Simulation summary

| crystal | symmetry | case | method | remark | result |
|---|---|---|---|---|---|
| Be4S3O | P-43m, No. 215 | - | AM05 | - | average high-frequency dielectric constant 5.232; long-wavelength refractive index n_∞ averaged over polarisation directions 2.287; birefringence (n_e − n_o) 0.000 |
| Ba2AlNbO6 | Fm-3m, No. 225 | - | DFT (LDA) | - | average high-frequency dielectric constant 4.980; long-wavelength refractive index n_∞ averaged over polarisation directions 2.232; birefringence (n_e − n_o) 0.000 |
| Rb2NaRhI5Br | Cm | - | DFT (r2SCAN) | - | average high-frequency dielectric constant 3.641; long-wavelength refractive index n_∞ averaged over polarisation directions 1.908 |
| Al2AsSb | P-4m2, No. 115 | - | DFT-PBEsol | doubtful | average high-frequency dielectric constant 11.30; directionally averaged lattice thermal conductivity κ_L at 300 K 37.52 W/m·K; phonon thermal conductivity κ_ph in the plane normal to c at 300 K 38.82 W/m·K; κ_L along the c axis at 300 K 34.92 W/m·K; average κ_L at 300 K (isotopically pure) 38.13 W/m·K; long-wavelength refractive index n_∞ averaged over polarisation directions 3.362 |
| Li2Au2SnPbO4 | C2, No. 5 | - | DFT-PBEsol | doubtful | average high-frequency dielectric constant 8.020; long-wavelength refractive index n_∞ averaged over polarisation directions 2.832 |
| CsRb2InCl4 | P2/m, No. 10 | - | DFT-PBEsol | - | average high-frequency dielectric constant 2.919; long-wavelength refractive index n_∞ averaged over polarisation directions 1.708 |
| Ag4Au2TaNbSe8 | P-4m2 | - | DFT-PBEsol | - | average high-frequency dielectric constant 6.693; long-wavelength refractive index n_∞ averaged over polarisation directions 2.587 |
| SbAsV2O8 | P2, No. 3 | - | AK13 | - | average high-frequency dielectric constant 3.873; long-wavelength refractive index n_∞ averaged over polarisation directions 1.968 |
| Lu3InC2F4 | Cm, No. 8 | - | r2SCAN+D3(BJ) | - | average high-frequency dielectric constant 5.824; long-wavelength refractive index n_∞ averaged over polarisation directions 2.413 |
| NaLiMgCl4 | P2/m, No. 10 | - | r2SCAN+D3(BJ) | - | average high-frequency dielectric constant 2.597; long-wavelength refractive index n_∞ averaged over polarisation directions 1.611 |
| RbK4CuO2Te | P4/mmm | - | DFT-PBEsol | doubtful | average high-frequency dielectric constant 3.493; long-wavelength refractive index n_∞ averaged over polarisation directions 1.869 |
| Mg6SeS5 | P-62m, No. 189 | - | r2SCAN+D4 | - | average high-frequency dielectric constant 5.077; long-wavelength refractive index n_∞ averaged over polarisation directions 2.253; birefringence (n_e − n_o) 0.003 |
| Rb2CaSnO4 | P2/m, No. 10 | - | r2SCAN+D3(BJ) | - | average high-frequency dielectric constant 3.472; long-wavelength refractive index n_∞ averaged over polarisation directions 1.863 |
| HfTi2GeC4 | P3m1, No. 156 | - | DFT-PBEsol | doubtful | average high-frequency dielectric constant 18.53; long-wavelength refractive index n_∞ averaged over polarisation directions 4.305 |
| LiNbS3 | R3c, No. 161 | - | BLYP | doubtful | average high-frequency dielectric constant 13.41; long-wavelength refractive index n_∞ averaged over polarisation directions 3.663 |
| CaAl2Te4 | P4/nbm | +0.5% biaxial strain in the (001) plane | r2SCAN+D4 | - | average high-frequency dielectric constant 6.904; long-wavelength refractive index n_∞ averaged over polarisation directions 2.627 |